| Compound | Space group | Method | E_f [eV/atom] |
|---|---|---|---|
| Na2Hg(CO3)2 | R-3 | r2SCAN | -1.48 |
| tetragonal Cu2 Y1 Zn2 | I4/mmm | r2SCAN | -0.27 |
| orthorhombic Cr2 Fe1 Ir1 O8 | Cmmm | r²SCAN+U | -1.64 |
| LiMgInMo3O12 | P-1 | r2SCAN | -2.25 |
| LiScMgPt | F-43m | r2SCAN | -0.72 |
| orthorhombic Fe1 Mo3 | Cmmm | r2SCAN | 0.08 |
| tetragonal As4 Au3 Ba2 Mg1 | P-4m2 | r2SCAN | -0.74 |
| trigonal Br6 Cd1 Cs1 In1 | P312 | r²SCAN+rVV10 | -1.25 |
| BaSrZn2Bi4 | I4mm | r²SCAN+rVV10 | -0.58 |
| tetragonal Br6 H16 Hg1 N4 | P4/mnc | r²SCAN+rVV10 | -0.59 |
| hexagonal Ag3 Mg1 Sc5 | P6_3/mcm | r2SCAN | -0.13 |
| tetragonal Ba1 In1 Mg2 Pt1 | I4mm | r2SCAN | -0.56 |
| monoclinic Na3 Pr2 Se6 Tm1 | C2/m | r²SCAN+rVV10 | -1.95 |
| Sr3NiZn2 | Pnma | r2SCAN | -0.14 |
| orthorhombic Ce1 Rb1 Se3 Zn1 | Cmcm | r²SCAN+rVV10 | -1.61 |
| monoclinic Gd2 Ir1 Mg1 O6 | P2_1/c | r2SCAN | -2.74 |
| monoclinic Co1 Na2 O6 Pt2 | C2/m | r²SCAN+U | -1.24 |
| Ta6Nb5 | C2/m | r2SCAN | 0.00 |
| orthorhombic Ac1 Ag1 S3 Sr1 | Cmcm | r²SCAN+rVV10 | -1.88 |
| monoclinic Sr5 Zn1 | C2/m | r2SCAN | -0.03 |
| orthorhombic Ag5 Ga1 Sr6 | Immm | r2SCAN | -0.26 |
| NaSrHfSbO6 | F-43m | r2SCAN | -2.71 |
| tetragonal Pd1 Rh2 Zr3 | P4/mmm | r2SCAN | -0.73 |
| Ba2ScP2 | Ibam | r²SCAN+rVV10 | -1.29 |